DFT results

single Mo_Sc defect 4.8 Å beneath the Sc-terminated ScSi(010) surface, lattice parameters c < a < b by rev-vdW-DF2 (remark: run without spin, though it may be magnetic) → distance from the molybdenum atom to its nearest scandium neighbor 3.22 angstrom